formula	symmetry	case	theory	remark	result	measured
LaZr2Si	P42/n	-	DFT (r2SCAN)	-	crystallographic density Dx 6.11 g/cm3; energy relative to competing phases 224 meV atom⁻¹; cohesive energy 5.39 eV per atom; N(EF) 0.83 per eV per atom	-
orthorhombic Bi2MgS4	Pnma, no. 62	-	DFT (r2SCAN)	-	crystallographic density Dx 5.07 g/cm3; energy relative to competing phases 45 meV atom⁻¹; cohesive energy 3.33 eV per atom	-
Cs2CoO4	Pnma	-	DFT (r2SCAN)	-	mean atomic volume 20.9 Å³/atom	-
orthorhombic V2W2O11	Pnma, no. 62	-	DFT (r2SCAN)	-	crystallographic density Dx 4.99 g/cm3; energy relative to competing phases 105 meV atom⁻¹; cohesive energy 6.05 eV per atom	-
tetragonal SrYS2	P4/nmm, no. 129	-	r2SCAN+rVV10	-	mean atomic volume 23.7 Å³/atom	-
monoclinic scandium(III) oxide	C2/m, no. 12	-	DFT (r2SCAN)	-	crystallographic density Dx 3.81 g/cm3; cohesive energy 7.09 eV per atom	Sc2O3 (Ia-3): density = 3.88 g/cm³, cohesive energy = 7.07 eV per atom (heats of formation)
orthorhombic Zn2PI	Pna21, no. 33	-	hybrid DFT (HSE06)	-	calculated bandgap 2.95 eV	-
ScAlO3	R-3	-	DFT-LDA	-	ΔHf -3.61 eV per atom	-
tetragonal ordered Mg0.5Zn0.5Te	I-42d, no. 122	-	DFT (r2SCAN)	-	mean atomic volume 31.1 Å³/atom	-
TaV2C	Cmcm	-	DFT (r2SCAN)	-	ΔHf -0.44 eV per atom	-
monoclinic Pm4NiO7	C2/m, no. 12	-	hybrid DFT (HSE06)	4f levels left out	calculated smallest direct band-gap energy Eg,dir 2.95 eV; calculated E_gap with SO coupling 2.88 eV	-
monoclinic NaCa4GaAs2Te3	P21/c, no. 14	(102) facet	r2SCAN+rVV10	-	specific surface energy 0.51 J m-2	-
monoclinic HgCdGeS4	Pc, no. 7	(010) facet	HSE06, as a correction to r2SCAN+rVV10	-	HSE06 ionization potential of the most stable surface 6.69 eV; E_vac − EC (HSE06) 4.25 eV	-
SmTa26C27	P-3m1	-	r2SCAN, Reuss's bound at 300 K	-	Reuss bulk modulus KR at room temperature (r2SCAN) 316.5 GPa	-
Al4AsP3	P-43m	-	DFT (r2SCAN)	-	compression modulus 86 GPa	-
trigonal HfPo2	P-3m1, no. 164	-	r2SCAN+D4	-	calculated bandgap 0.00 eV	-